Computed values

When the reaction O-[C6H11]* + MoCl5 → O-MoCl4* + [C6H11]Cl at a full inhibitor layer of 3-hexyne (bound by hexyne + H* → C6H11*; 2.5 per nm²) on amorphous HfO2 surface with an OH density of 6.7 nm⁻² (1.19 nm² cell) is calculated with HSE06-D3(BJ)//r2SCAN+rVV10 (remark: not checked against measurements; an unconfirmed saddle; one patch of a glass that a learned potential made), the transition-state energy referenced to the reactants at infinite separation is 0.65 eV.
We ran r2SCAN+rVV10 on the reaction N-H* + Hf(NMe2)4 → N-Hf(NMe2)3* + HNMe2 (Hf(NMe2)4 = tetrakis(dimethylamido)hafnium) at a full inhibitor layer of acetylacetone (enol) (bound by Hacac + NH2* → C5H7O2* + NH3; 3.4 per nm²), less one molecule per cell, on amorphous Si3N4 surface with 4.3 NH2 nm⁻² and 4.3 NH nm⁻² (1.16 nm² cell) (remark: not checked against measurements; its edge-sharing tetrahedra may be unusually reactive; one patch of a glass that a learned potential made; the slab has a lower form) and found that its transition-state energy referenced to the reactants at infinite separation is 1.14 eV, its activation barrier from the adsorbed state is 2.21 eV, its change in transition-state energy due to the inhibitor (inhibited − uninhibited, most favorable site on each) is 2.05 eV, its energy change of reaction from isolated reactants to adsorbed products is 0.68 eV and its reaction energy including product desorption, relative to the separated reactants is 0.67 eV.
When the reaction [C4H9S]* + Ru(EtCp)(dmpd) → dmpd* + [C4H9S]Ru(EtCp) (Ru(EtCp)(dmpd) = (2,4-dimethylpentadienyl)(ethylcyclopentadienyl)ruthenium) at a full inhibitor layer of butanethiol (bound by BuSH → C4H9S* + ½ H2; 5.7 per nm²), less one molecule per cell, on bare Ru(0001) surface (1.57 nm² cell) is calculated with rev-vdW-DF2//r2SCAN+rVV10 (remark: not checked against measurements; a higher saddle may lie on the way; from a constrained structure, not a true saddle), the transition-state energy referenced to the reactants at infinite separation is 3.05 eV and the activation barrier from the adsorbed state is 3.60 eV.
We ran r2SCAN+rVV10 on the reaction Mo(cht)(CO)3 → Mo(cht)(CO)2* + CO* (Mo(cht)(CO)3 = tricarbonyl(cycloheptatriene)molybdenum) at a full inhibitor layer of butanethiol (bound by BuSH → C4H9S* + ½ H2; 5.6 per nm²) on bare TiN(100) (1.78 nm² cell) (remark: not checked against measurements; from a constrained structure, not a true saddle; its electronic state is in doubt; the reference layer relaxed to a lower form) and found that its transition-state energy referenced to the reactants at infinite separation is 6.53 eV, its activation barrier from the adsorbed state is 6.98 eV and its change in transition-state energy due to the inhibitor (inhibited − uninhibited, most favorable site on each) is 7.59 eV.
When the reaction HfCp(OMe)3 → C8H13HfO3* + H* (by C-H scission; HfCp(OMe)3 = (cyclopentadienyl)trimethoxohafnium) at a full inhibitor layer of (dimethylamino)trimethylsilane (bound by SiMe3(NMe2) → SiC5H14N* + ½ H2; 2.0 per nm²) on bare W(110) surface (1.48 nm² cell) is calculated with rev-vdW-DF2//r2SCAN+rVV10 (remark: not checked against measurements; the inhibitors move aside, over an unknown barrier), the transition-state energy referenced to the reactants at infinite separation is 0.54 eV, the activation barrier from the adsorbed state is 1.14 eV, the change in transition-state energy due to the inhibitor (inhibited − uninhibited, most favorable site on each) is 3.21 eV and the energy change of reaction from isolated reactants to adsorbed products is -0.73 eV.
We ran HSE06-D3(BJ)//r2SCAN+rVV10 on the reaction W(CO)6 → W(CO)5* + CO at a full inhibitor layer of (dimethylamino)trimethylsilane (bound by SiMe3(NMe2) + H* → SiC3H9* + C2H7N; 2.8 per nm²) on amorphous SiO2 surface with an OH density of 4.1 nm⁻² (1.45 nm² cell) (remark: not checked against measurements; an unconfirmed saddle; one patch of a glass that a learned potential made; the slab has a lower form) and found that its transition-state energy referenced to the reactants at infinite separation is 1.60 eV, its activation barrier from the adsorbed state is 2.24 eV and its change in transition-state energy due to the inhibitor (inhibited − uninhibited, most favorable site on each) is 1.15 eV.
We ran r2SCAN+rVV10 on the reaction Si-O + NH3 → Si-NH2 + H-O of one molecule with one Si-O bond in porous OSG (SiCOH) with CH3/Si = 2/3 (Si27C18O45H54 cell) (lowest found in a search over such bonds) (remark: barely checked against measurements; the glass is a bond-switching model; probably about 0.2 eV too low, to judge by coupled cluster on molecules) and found that its E(TS) − E(free molecule) − E(empty glass) is 0.95 eV.
When the reaction [C4H12NSi]H* + MoCl5 → [C4H12NSi]MoCl4* + HCl at a full inhibitor layer of bis(dimethylamino)dimethylsilane (bound by SiMe2(NMe2)2 + 2 H* → SiC4H13N* + C2H7N; 2.0 per nm²) on amorphous WO3 with an OH density of 4.1 nm⁻², as a model of native W oxide (1.46 nm² cell) is calculated with HSE06-D3(BJ)//r2SCAN+rVV10 (remark: not checked against measurements; one patch of a glass that a learned potential made; other bonds change too; the reference layer relaxed to a lower form), the transition-state energy referenced to the reactants at infinite separation is -0.42 eV and the activation barrier from the adsorbed state is 0.40 eV.